Calculated properties

Task: estimate the LDA result for ZrSi2N4 [Pm] (-3.6% uniaxial strain along [010]) (remark: doubtful: the k-points may have missed a band edge, or a crossing of bands).
Answer: electron effective mass m* 1.06 m_0

Q: What does WC give for InGa5P3As3 [P3m1] (at 3 GPa)?
A: The electron effective mass m* is 0.05 m_0.

Task: estimate the LDA result for GaNO4 [P3121].
Answer: electron effective mass m* 0.53 m_0

Q: What does r²SCAN give for TlIn2P3 [P3m1]?
A: The electron effective mass m* is 0.03 m_0.

Task: estimate the LDA result for SnSi5C6 [P3m1].
Answer: electron effective mass m* 0.45 m_0

Q: What does PBE+D3(BJ) give for GaB7N6P2 [Cm] (P = 1.5 GPa)?
A: The electron effective mass m* is 0.64 m_0.

Task: estimate the GGA-PBE result for KScHf2O6 [Amm2] (P = 10 GPa) (remark: doubtful).
Answer: electron effective mass m* 2.21 m_0

Task: estimate the LDA result for hawleyite (CdS).
Answer: electron effective mass m* 0.10 m_0
Experimentally, CdS (hexagonal, P63mc) has an electron mass of 0.21 m_e.